We ran ωB97M-V/SMD//B3LYP-D4 on Si-Cl bond cleavage in Si(SiH₃)₃-Cl (cluster model of halogen-etched Si) by aqueous OH⁻ (extra explicit waters: 6, etchant: 1 M, mechanism: associative, path: alternative to the lowest found) (remark: this method missed its lab check; rough, as a constrained structure stands in for a saddle) and found that its Δ‡G at 25 °C (greatest increase from the reactants or any preceding local minimum) is 30.4 kJ/mol.
When the aqueous cleavage of the Si-Si bond of SiH(OH)-SiH2 in the ring SiH(OH)(SiH2)5 (a cluster model of amorphous silicon) by HF (3 added explicit waters, c(etchant) = 1 mol/L, along the associative path) is calculated with ωB97M-V/C-PCM//B3LYP-D4 (remark: this method missed its lab check), the Δ‡G at 25 °C (greatest increase from the reactants or any preceding local minimum) is 88.0 kJ/mol and the log10 of the per-bond transition state theory rate in s⁻¹ at 25 °C in 1 M etchant is -2.6.
We ran PBE0-D3(BJ)/SMD//B3LYP-D4 on the breaking of the Nb-O bond in a cluster model of Nb₂O₅, NbO(OH)₂-ONbO(OH)₂, on reaction with H₃PO₄ in the aqueous phase (pathway other than the lowest located, new ligand first coordinates at the metal center, 3 additional waters treated explicitly, 1 molar etchant) (remark: this method missed its lab check; rough, as a constrained structure stands in for a saddle; the metal has fewer neighbors than in many solids, so may react far more easily than its film; the metal may hold too few waters; ωB97M-V's barriers on metals are below measured ones; forms with a further bridge, which can be much lower, were left out) and found that its Δ‡G at 25 °C (greatest increase from the reactants or any preceding local minimum) is 37.6 kJ/mol.
We ran r²SCAN-D4/SMD//B3LYP-D4 on water attack facilitated by NH₃(aq) on the SiN_x model cluster Si(NH₂)₂F-N(SiH₃)₂ with rupture of the Si–N bond (3 added explicit waters, c(etchant) = 1 mol/L, along the associative path) (remark: this method missed its lab check; probably overstates the barrier, as another protonated group would leave first; ωB97M-V's Si-N barriers are far below those from measured etch rates) and found that its Δ‡G at 25 °C (greatest increase from the reactants or any preceding local minimum) is 65.1 kJ/mol and its log10 of the per-bond transition state theory rate in s⁻¹ at 25 °C in 1 M etchant is 1.4.
When the aqueous cleavage of the Si-O bond of Si(OSiH3)2(OH)-OH (a cluster model of SiO2) by water (helped by H3PO4) (3 further explicit waters, etchant at 1 mol/L, an alternative to the lowest path found, associative path) is calculated with ωB97M-V/SMD//B3LYP-D4 (remark: this method missed its lab check), the Δ‡G at 25 °C (greatest increase from the reactants or any preceding local minimum) is 81.8 kJ/mol.
We ran LC-ωPBE-D3(BJ)/SMD//B3LYP-D4 on the reaction in water of the H₂F₃⁻ anion with the silicon nitride model compound Si(NHSiH₃)₂(NH₂)-NHSiH₃ to break the Si–N bond (3 added explicit waters, c(etchant) = 1 mol/L, along the associative path) (remark: this method missed its lab check; probably overstates the barrier, as another protonated group would leave first; ωB97M-V's Si-N barriers are far below those from measured etch rates) and found that its Δ‡G at 25 °C (greatest increase from the reactants or any preceding local minimum) is 41.0 kJ/mol and its log10 of the per-bond transition state theory rate in s⁻¹ at 25 °C in 1 M etchant is 5.6.
When the aqueous cleavage of the Si-O bond of SiF2-O in the ring SiF2O(SiH2O)3 (a cluster model of SiO2) by H3PO4 (3 further explicit waters, etchant at 1 mol/L, associative path) is calculated with ωB97M-V/C-PCM//B3LYP-D4 (remark: this method missed its lab check), the Δ‡G at 25 °C (greatest increase from the reactants or any preceding local minimum) is 63.2 kJ/mol and the log10 of the per-bond transition state theory rate in s⁻¹ at 25 °C in 1 M etchant is 1.7.
When solution-phase oxidation of the Ge-Ge linkage of GeH(OH)₂-GeH₃ (a molecular cluster representing germanium) by H₂O₂ together with F⁻ in water (stepwise oxidation by 1 molar preassociated etchant with 3 added explicit waters) is calculated with PBE0-D3(BJ)/SMD//B3LYP-D4 (remark: this method missed its lab check; ωB97M-V's barriers for Ge and SiGe are far above those from measured etch rates), the Δ‡G at 25 °C (greatest increase from the reactants or any preceding local minimum) is 110.2 kJ/mol and the log10 of the per-bond transition state theory rate in s⁻¹ at 25 °C with 1 M preformed etchant complex is -6.5.
When the aqueous oxidation of the Si-Si bond of SiH2(NH2)-SiH3 (a cluster model of silicon-rich nitride) by H2O2 (reactants plus 3 explicit H2O, etchant conc. 1 M, multistep oxidative route) is calculated with ωB97M-V/C-PCM//B3LYP-D4 (remark: this method missed its lab check; probably overstates the barrier, as another protonated group would leave first; probably too high, as this functional overestimates saddles with a long O-O bond), the Δ‡G at 25 °C (greatest increase from the reactants or any preceding local minimum) is 65.7 kJ/mol and the log10 of the per-bond transition state theory rate in s⁻¹ at 25 °C in 1 M etchant is 1.3.
We ran ωB97M-V/C-PCM//B3LYP-D4 on the aqueous cleavage of the Si-O bond of SiF-O at a bridgehead of the cage Si(OSiH2O)3SiH (a cluster model of SiO2) by F⁻ (extra explicit waters: 3, etchant: 1 M, mechanism: associative, path: alternative to the lowest found) (remark: this method missed its lab check) and found that its Δ‡G at 25 °C (greatest increase from the reactants or any preceding local minimum) is 54.7 kJ/mol.
When the hydrolysis of the Si–O bond of Si(CH₃)(OH)₂-OH (a low-k organosilicate cluster model) in aqueous solution (associative reaction in pure water with 3 more waters included explicitly) is calculated with LC-ωPBE-D3(BJ)/SMD//B3LYP-D4 (remark: this method missed its lab check), the Δ‡G at 25 °C (greatest increase from the reactants or any preceding local minimum) is 116.1 kJ/mol and the decadic logarithm of the Eyring–Polanyi rate per bond in s⁻¹ at 25 °C in neat water is -7.6.
When the aqueous cleavage of the Si-O bond of Si(OH)2-O in the ring Si(OH)2O(SiH2O)3 (a cluster model of SiO2) by HF with H3PO4 (associative mechanism, 3 additional explicit waters, preformed etchant complex at 1 mol/L) is calculated with PBE0-D3(BJ)/SMD//B3LYP-D4 (remark: this method missed its lab check), the Δ‡G at 25 °C (greatest increase from the reactants or any preceding local minimum) is 59.9 kJ/mol and the log10 of the per-bond transition state theory rate in s⁻¹ at 25 °C with 1 M preformed etchant complex is 2.3.